First-principles data

Q: What does r²SCAN give for LaNb₂Ge₂ (space group I4/mmm)?
A: The unscreened intraband plasma energy is 3.59 eV, the lowest of the three principal unscreened plasma energies is 1.93 eV, the lowest plasmon excitation energy is 16.02 eV, the solar absorptance of an opaque sample is 47 %, the T_vis of a 10 nm film is 21 % and the width of the photon-energy range with hyperbolic dispersion is 0.23 eV.

Task: estimate the r²SCAN result for SrSc₂Pd₉ (space group R3̄m).
Answer: unscreened intraband plasma energy 3.21 eV, lowest of the three principal unscreened plasma energies 2.40 eV, lowest plasmon excitation energy 8.45 eV, quasi-static Q_LSPR (−ε_1/ε_2) at 633 nm 0.32, solar absorptance of an opaque sample 38 % and T_vis of a 10 nm film 25 %

Q: What does r²SCAN give for VFe₆Ge (space group P4/mmm)?
A: The unscreened intraband plasma energy is 4.16 eV, the lowest of the three principal unscreened plasma energies is 3.26 eV, the lowest plasmon excitation energy is 16.76 eV, the solar absorptance of an opaque sample is 39 %, the T_vis of a 10 nm film is 18 % and the width of the photon-energy range with hyperbolic dispersion is 0.00 eV.

Q: What does r²SCAN give for YMg₅Cu₂ (space group Immm)?
A: The unscreened intraband plasma energy is 6.06 eV, the lowest of the three principal unscreened plasma energies is 5.90 eV, the lowest plasmon excitation energy is 11.35 eV, the quasi-static Q_LSPR (−ε_1/ε_2) at 633 nm is 0.71, the solar absorptance of an opaque sample is 27 % and the T_vis of a 10 nm film is 27 %.

Q: What does r²SCAN give for BaIn6Ga2 (space group P4/mmm)?
A: The unscreened intraband plasma energy is 5.53 eV, the lowest of the three principal unscreened plasma energies is 4.38 eV, the lowest plasmon excitation energy is 11.17 eV, the quasi-static Q_LSPR (−ε_1/ε_2) at 633 nm is 0.82, the solar absorptance of an opaque sample is 22 % and the T_vis of a 10 nm film is 14 %.

Q: What does r²SCAN give for Mg₂NiAu₈ (space group Immm)?
A: The unscreened intraband plasma energy is 4.91 eV, the lowest of the three principal unscreened plasma energies is 4.54 eV, the quasi-static Q_LSPR (−ε_1/ε_2) at 633 nm is 0.87, the solar absorptance of an opaque sample is 29 %, the T_vis of a 10 nm film is 26 % and the width of the photon-energy range with hyperbolic dispersion is 0.00 eV.

Q: What does r²SCAN give for Y2Zn3 (space group Immm)?
A: The unscreened intraband plasma energy is 4.16 eV, the lowest of the three principal unscreened plasma energies is 2.96 eV, the lowest plasmon excitation energy is 12.75 eV, the quasi-static Q_LSPR (−ε_1/ε_2) at 633 nm is 0.87, the solar absorptance of an opaque sample is 37 % and the T_vis of a 10 nm film is 40 %.

Task: estimate the r2SCAN+rVV10 result for AgTaNbS4 (space group P3m1).
Answer: unscreened intraband plasma energy 2.44 eV, lowest of the three principal unscreened plasma energies 0.39 eV, lowest plasmon excitation energy 0.87 eV, width of the transparent window on the high-energy side of the plasmon 0.32 eV, solar absorptance of an opaque sample 67 % and T_vis of a 10 nm film 53 %

Task: estimate the r²SCAN result for SrCo2Ga9 (space group P6/mmm).
Answer: unscreened intraband plasma energy 3.40 eV, lowest of the three principal unscreened plasma energies 3.13 eV, lowest plasmon excitation energy 14.18 eV, solar absorptance of an opaque sample 42 %, T_vis of a 10 nm film 13 % and width of the photon-energy range with hyperbolic dispersion 0.00 eV

Task: estimate the r2SCAN+rVV10 result for TiTe₂ (titanium ditelluride) (space group R3̄m).
Answer: unscreened intraband plasma energy 2.67 eV, lowest of the three principal unscreened plasma energies 0.81 eV, lowest plasmon excitation energy 5.97 eV, solar absorptance of an opaque sample 57 %, T_vis of a 10 nm film 47 % and width of the photon-energy range with hyperbolic dispersion 0.14 eV

Task: estimate the r²SCAN result for Rh₂ZnIn₂ (space group Immm).
Answer: unscreened intraband plasma energy 5.74 eV, lowest of the three principal unscreened plasma energies 4.14 eV, lowest plasmon excitation energy 13.26 eV, quasi-static Q_LSPR (−ε_1/ε_2) at 633 nm 0.36, solar absorptance of an opaque sample 41 % and T_vis of a 10 nm film 36 %

Task: estimate the r²SCAN result for TaV (space group Cmcm).
Answer: unscreened intraband plasma energy 2.95 eV, lowest of the three principal unscreened plasma energies 2.41 eV, lowest plasmon excitation energy 21.41 eV, solar absorptance of an opaque sample 38 %, T_vis of a 10 nm film 11 % and width of the photon-energy range with hyperbolic dispersion 0.00 eV

Task: estimate the r2SCAN+rVV10 result for Rb₂LaThS₄ (space group P2/m).
Answer: unscreened intraband plasma energy 2.18 eV, lowest of the three principal unscreened plasma energies 1.85 eV, lowest plasmon excitation energy 11.65 eV, solar absorptance of an opaque sample 83 %, T_vis of a 10 nm film 84 % and width of the photon-energy range with hyperbolic dispersion 0.00 eV

Q: What does r²SCAN give for ScHf₄C₃N₂ (space group R3̄m)?
A: The unscreened intraband plasma energy is 4.22 eV, the lowest of the three principal unscreened plasma energies is 3.10 eV, the lowest plasmon excitation energy is 1.23 eV, the width of the transparent window on the high-energy side of the plasmon is 0.00 eV, the solar absorptance of an opaque sample is 58 % and the T_vis of a 10 nm film is 44 %.

Q: What does r²SCAN give for CoRuAlGe (space group F4̄3m)?
A: The unscreened intraband plasma energy is 4.09 eV, the lowest plasmon excitation energy is 20.50 eV, the solar absorptance of an opaque sample is 48 %, the T_vis of a 10 nm film is 26 % and the interband ε_2 averaged over 800–2500 nm is 25.

Q: What does r²SCAN give for PdPt₆Al (space group P4/mmm)?
A: The unscreened intraband plasma energy is 5.50 eV, the lowest of the three principal unscreened plasma energies is 5.12 eV, the quasi-static Q_LSPR (−ε_1/ε_2) at 633 nm is 0.66, the solar absorptance of an opaque sample is 27 %, the T_vis of a 10 nm film is 19 % and the width of the photon-energy range with hyperbolic dispersion is 0.00 eV.